Simulation summary

V4Mo3W (Fmmm)
functional: DFT-PBEsol
density of states within about 0.4 eV of the Fermi level: 0.910 states/eV per atom
shear modulus (Hill average): 84.53 GPa
Young's modulus (Hill average): 227.4 GPa
highest zone-centre vibration of the computed cell: 312.4 cm⁻¹
energy of mixing from VMo and VW in the Cmmm structure: 0.481 meV/atom
Poisson's ratio (Hill average): 0.345